Computed values

Calculations on sulfur-site chlorine (ClS) in Nb₂STe₇W₂ (P3m1, trigonal) (site fraction 1/4) with vdW-DF2 (remark: doubtful: it includes the strain energy of another functional's geometry) yield an energy of substitution of 0.56 eV.
With vdW-DF3-opt2, we obtain for the CuGa₂Ni₃Zr₂(112̄0) surface (P3m1, trigonal) (10.2 Å thick film) a density of electronic states g(E) within roughly 0.2 eV on either side of the Fermi level of 0.768 states/eV per atom.
Calculations on the GeSc₄Te₄(110) surface (C2/m, monoclinic) (11.3 Å thick film) with DFT-LDA yield an electron affinity of 4.47 eV.
Calculations on the Ru₂WZn(110) surface (P4/mmm, tetragonal) (6.5 Å thick film) with GGA-PBEsol yield a calculated electronic band gap of 0.00 eV.
With r2SCAN meta-GGA, we obtain for a neutral oxygen interstitial (Oᵢ) in CaInMg (I4/mmm, tetragonal) (30-atom supercell) a largest displacement magnitude among host-lattice atoms of 0.217 Å.
Calculations on Ge substituting for Ga in TaNiGa (P31m) (1 in 9) with SG4 yield a density of electronic states g(E) within roughly 0.4 eV on either side of the Fermi level of 0.615 states/eV per atom.
With r2SCAN meta-GGA, we obtain for aluminum-site zinc (ZnAl) in Al₂CaPt₇Sr₂ (C2/m, monoclinic) (site fraction 1/6) a cell parameter a of 9.668 Å, a cell parameter along the b axis of 5.585 Å, a lattice parameter c of 8.998 Å, an average nearest-neighbor distance at the 6-coordinate dopant site of 2.527 Å and a ΔV/V (per-atom volumes) of -0.075 %.
With GAM, we obtain for the CaCs₄F₅(001) surface (I4/m, tetragonal) (9.0 Å thick film) (remark: doubtful: it includes the strain energy of another functional's geometry) a γ_surf of 0.20 J m⁻².
With MACE-MPA-0 (machine-learned potential), we obtain for antimony-site indium (InSb) in Nb₂SbTi (P4₂/mmc, tetragonal) (site fraction 1/8) an energy of substitution of 1.06 eV.
With GGA-PBEsol, we obtain for silver-site iridium (IrAg) in φ-AgIn₂ (site fraction 1/8) an energy of substitution of -0.31 eV.
Calculations on the Ga₂Ni₅Pt₂(110) surface (C2/m, monoclinic) (10.1 Å thick film) with HSE06 hybrid DFT yield a density of electronic states g(E) within roughly 0.2 eV on either side of the Fermi level of 0.594 states/eV per atom.
With HSE06 hybrid DFT, we obtain for lithium-site zinc (ZnLi) (site 2 of 3) in Li₇O₆Ta (R3, rhombohedral) (site fraction 1/14) a cell parameter a of 5.586 Å, a lattice parameter c of 15.07 Å, an average nearest-neighbor distance at the 4-coordinate dopant site of 2.158 Å and a ΔV/V (per-atom volumes) of 4.907 %.
With PBEsol+SOC, we obtain for MgZn2-type GdOs₂ a net magnetization of 2.27 Bohr magnetons per atom. In experiments on it, the saturation moment per atom is 2.23 μB (MgZn2 type, 0 K).
Calculations on niobium-site vanadium in F₆Na₂Nb (P4₂/mnm, tetragonal) (site fraction 1/4) with GGA-PBEsol yield a density of electronic states g(E) within roughly 0.4 eV on either side of the Fermi level of 0.421 states/eV per atom, a spin polarization near the Fermi level of 85.56 %, a M_tot per cell of 4 Bohr magnetons and a largest local spin magnetic moment μ_spin of 1.355 Bohr magnetons.
With LAK, we obtain for a neutral Nb vacancy (site 2 of 2) in YLuNb2O8 (P2) (24-atom cell, from the pure elements) (remark: doubtful: it includes the strain energy of another functional's geometry) a formation energy of 16.80 eV.
Calculations on Se substituting for Cl (site 2 of 3) in YBiCl6 (C2) (1 in 24) with DD-r2SCANH (remark: doubtful) yield a calculated maximum bandgap in the neighbourhood of the Fermi energy of 3.394 eV.
Calculations on a neutral selenium-on-sulfur antisite (SeS) (site 1 of 2) in Cd₈S₃Se₃Te₂ (Pm, monoclinic) (32-site supercell, all Δμ = 0 relative to the elemental phases) with GGA-PBEsol yield a formation energy of 0.14 eV.
With DFT-LDA, we obtain for a neutral Zn-on-Y antisite in Y2CoZn (Fm-3m) (32-atom cell) a density of electronic states g(E) within roughly 0.4 eV on either side of the Fermi level of 0.812 states/eV per atom, a M_tot per cell of 0.013 Bohr magnetons and a largest local spin magnetic moment μ_spin of 0.003 Bohr magnetons.
Calculations on the (10-10) surface of ScCo2 (P63/mmc) (8.2 Å film) with r2SCAN meta-GGA yield an electron work function of 3.41 eV.
With B3PW91, we obtain for ScAgW2O8 (I-4m2) a calculated electronic band gap of 3.37 eV.
Calculations on GaNaTe₂ (I4̄2d, tetragonal) with MACE-MPA-0 (machine-learned potential) yield an average volume per atom of 34.5 Å³/atom.
With GGA-PBEsol, we obtain for AlCo₂W (P4/mmm, tetragonal) a bulk modulus K of 247 GPa.
With rVV10, we obtain for platinum-site tin (SnPt) in In₇Pt₃ (Im3̄m, cubic) (site fraction 1/12) (remark: doubtful: it includes the strain energy of another functional's geometry) an energy of substitution of 2.23 eV.
Calculations on the (100) surface of Au3Sn2 (Fdd2) (8.6 Å film) with GGA-PBEsol yield a γ_surf of 0.65 J m⁻².